Calculated properties

RPBE run on isolated Mo adatom on Co(0001) under 1.5% biaxial tensile strain (remark: functionals disagree on its spin) finished: shortest distance to an Co atom at the most stable adsorption site = 2.23 angstrom, vertical adatom height in the most favourable adsorption site, referenced to the clean surface's outermost atom = 1.61 angstrom, Bader charge in the ground-state adsorption site = 0.36 e, abs(μ_spin) on the adatom (Hirshfeld, lowest site) = 0.99 μ_B, hcp−fcc hollow-site energy difference = -0.300 eV